Computed values

Q: What does r2SCAN give for Sb on Si's site near Si on Co's site in cubic CoSi$_2$ [Fm-3m, #225] (remark: not checked against measurements; probably only metastable against splitting into two defects)?
A: The formation energy relative to that of Sb on Co's site is -0.21 eV.